{"compound": "Sr3Ag6Sn5", "space_group": "Immm", "method": "r2SCAN+rVV10", "mass per unit volume [g cm⁻³]": 7.40, "energy relative to competing phases [meV/atom]": 7, "cohesive energy Ec [eV atom⁻¹]": 3.41, "DOS at EF [per eV per atom]": 0.43}
{"compound": "Li₅BiS₄", "space_group": "P2/m, monoclinic", "method": "r2SCAN+D4", "mass per unit volume [g cm⁻³]": 3.45, "energy relative to competing phases [meV/atom]": 30}
{"compound": "CuVO(SeO₃)₂", "space_group": "P2₁/c, monoclinic", "method": "r2SCAN+U", "mass per unit volume [g cm⁻³]": 4.26, "energy relative to competing phases [meV/atom]": 3}
{"compound": "Ti₃CBi", "space_group": "Cmcm, orthorhombic", "method": "r2SCAN", "mass per unit volume [g cm⁻³]": 7.49, "energy relative to competing phases [meV/atom]": -7, "cohesive energy Ec [eV atom⁻¹]": 5.37, "DOS at EF [per eV per atom]": 0.58}
{"compound": "Na₅TaO₅", "space_group": "C2/c, monoclinic", "method": "r2SCAN", "mass per unit volume [g cm⁻³]": 4.09, "energy relative to competing phases [meV/atom]": -1, "cohesive energy Ec [eV atom⁻¹]": 4.71}
{"compound": "Zn₃BeTe₄", "space_group": "I4̄2m, tetragonal", "method": "r2SCAN+rVV10", "mass per unit volume [g cm⁻³]": 5.57, "energy relative to competing phases [meV/atom]": 6, "cohesive energy Ec [eV atom⁻¹]": 2.86}
{"compound": "NaTlS3", "space_group": "Cmc21", "method": "r2SCAN+rVV10", "mass per unit volume [g cm⁻³]": 4.43, "energy relative to competing phases [meV/atom]": 87, "cohesive energy Ec [eV atom⁻¹]": 3.02}
{"compound": "PbSb2O6-type SrSb₂O₆", "method": "r2SCAN", "mass per unit volume [g cm⁻³]": 5.42, "energy relative to competing phases [meV/atom]": -104, "cohesive energy Ec [eV atom⁻¹]": 4.74}
{"compound": "Ni2Te", "space_group": "P4/nmm", "system": "no spin", "method": "r2SCAN+rVV10", "mass per unit volume [g cm⁻³]": 9.32, "cohesive energy Ec [eV atom⁻¹]": 4.12, "DOS at EF [per eV per atom]": 0.756}
{"compound": "Al11S16", "space_group": "P-4m2", "method": "r2SCAN", "mass per unit volume [g cm⁻³]": 2.73, "energy relative to competing phases [meV/atom]": 30, "cohesive energy Ec [eV atom⁻¹]": 4.41, "DOS at EF [per eV per atom]": 0.11}
{"compound": "MnAu₄", "space_group": "I4/m, tetragonal", "method": "r2SCAN", "mass per unit volume [g cm⁻³]": 16.42, "energy relative to competing phases [meV/atom]": -14, "cohesive energy Ec [eV atom⁻¹]": 3.56, "DOS at EF [per eV per atom]": 0.29, "experimental value": "density = 16.7 g/cm³ (ordered tetragonal)"}
{"compound": "BaZnOS", "space_group": "Cmcm, orthorhombic", "method": "r2SCAN", "mass per unit volume [g cm⁻³]": 5.33, "energy relative to competing phases [meV/atom]": -22, "cohesive energy Ec [eV atom⁻¹]": 4.38}
{"compound": "CuSn4S8", "space_group": "F-43m", "method": "r2SCAN", "mass per unit volume [g cm⁻³]": 4.56, "energy relative to competing phases [meV/atom]": 22, "cohesive energy Ec [eV atom⁻¹]": 3.58, "DOS at EF [per eV per atom]": 0.23}
{"compound": "BaPdSn₃", "space_group": "I4mm, tetragonal", "method": "r2SCAN", "mass per unit volume [g cm⁻³]": 7.29, "energy relative to competing phases [meV/atom]": -55, "cohesive energy Ec [eV atom⁻¹]": 3.86, "DOS at EF [per eV per atom]": 0.35}
{"compound": "RuAsTe", "space_group": "P21/c", "method": "r2SCAN", "mass per unit volume [g cm⁻³]": 8.43, "energy relative to competing phases [meV/atom]": -50, "cohesive energy Ec [eV atom⁻¹]": 4.29, "experimental value": "density = 8.58 g/cm³ (arsenopyrite type, 298 K, X-ray density)"}
{"compound": "BaCuAs", "space_group": "P6₃/mmc, hexagonal", "method": "r2SCAN", "mass per unit volume [g cm⁻³]": 6.09, "energy relative to competing phases [meV/atom]": -41, "cohesive energy Ec [eV atom⁻¹]": 3.84, "DOS at EF [per eV per atom]": 0.06}
{"compound": "V₂MnB₂", "space_group": "P4/mbm, tetragonal", "method": "r2SCAN", "mass per unit volume [g cm⁻³]": 6.43, "energy relative to competing phases [meV/atom]": 47, "cohesive energy Ec [eV atom⁻¹]": 5.68, "DOS at EF [per eV per atom]": 0.57}
{"compound": "S₄N₄", "space_group": "I4̄2m, tetragonal", "method": "r2SCAN", "mass per unit volume [g cm⁻³]": 1.88, "energy relative to competing phases [meV/atom]": 621, "cohesive energy Ec [eV atom⁻¹]": 3.26, "experimental value": "S4N4 (monoclinic, P21/c): density = 2.24 g/cm³ (291 K)"}
{"compound": "Cu₃PTe₂S₂", "space_group": "Pmn2₁, orthorhombic", "method": "r2SCAN", "mass per unit volume [g cm⁻³]": 5.31, "energy relative to competing phases [meV/atom]": 106, "cohesive energy Ec [eV atom⁻¹]": 3.31}
{"compound": "Nb3S2", "space_group": "I4/mmm", "method": "r2SCAN", "mass per unit volume [g cm⁻³]": 6.28, "energy relative to competing phases [meV/atom]": 67, "cohesive energy Ec [eV atom⁻¹]": 5.89, "DOS at EF [per eV per atom]": 0.35}
{"compound": "CuNbTe₂", "space_group": "P2₁/m, monoclinic", "method": "r2SCAN+rVV10", "mass per unit volume [g cm⁻³]": 7.67, "energy relative to competing phases [meV/atom]": 4, "cohesive energy Ec [eV atom⁻¹]": 4.38, "DOS at EF [per eV per atom]": 0.33}
{"compound": "Mn5Co6Ga", "space_group": "Cmmm", "method": "r2SCAN", "mass per unit volume [g cm⁻³]": 8.45, "energy relative to competing phases [meV/atom]": 51, "cohesive energy Ec [eV atom⁻¹]": 4.08, "DOS at EF [per eV per atom]": 0.58}
{"compound": "Ni₅SnAs₂", "space_group": "I4/mmm, tetragonal", "method": "r2SCAN+rVV10", "mass per unit volume [g cm⁻³]": 7.75, "energy relative to competing phases [meV/atom]": 134, "cohesive energy Ec [eV atom⁻¹]": 4.39, "DOS at EF [per eV per atom]": 0.33}
{"compound": "1:2 ordered perovskite Ba₃ZnTa₂O₉", "method": "r2SCAN", "mass per unit volume [g cm⁻³]": 7.91, "energy relative to competing phases [meV/atom]": -46, "cohesive energy Ec [eV atom⁻¹]": 6.35, "experimental value": "density = 7.944 g/cm³ (hexagonal perovskite, ceramic, X-ray density)"}